First-principles data

Crystal  Space group  Case  Functional  μ_h (AMSET, 300 K, second-best axis) [cm2/V·s]  Ratio of POP to total scattering rate for holes in the pristine crystal at room temperature [%]  Fröhlich scattering rate for holes in the pristine material at room temperature [per ps]  AMSET carrier mobility at a p-type doping level of 10¹⁹ cm⁻³ and T = 300 K [cm2/V·s]  Hole conductivity σ_p from AMSET (10¹⁹ holes/cm³, 300 K) [S/cm]  p-type PF_max (AMSET, best axis, 300 K) [μW/(cm K²)]
PbHfS3  Pnma  temperature: 300, carriers: holes, doping: 19  r²SCAN  15  98  151.3  12  19  6.9
ZnAlON  Pmc21  temperature: 300, carriers: holes, doping: 19  r²SCAN  9  69  37.8  15  23  16.3